First-principles data

chromium titanium oxide (CrTi2O5) (P-1, no. 2), (010) slab, outermost layer O, subsurface O and 2 Ti, from the bulk band edges by DFT-HSE06 → ionization potential 5.21 eV
Pr(SO4)Cl (P21/c), (100) surface, ending in half a plane of O over SO, from the bulk band edges by DFT-HSE06 (remark: 4f levels left out) → ionization potential 9.46 eV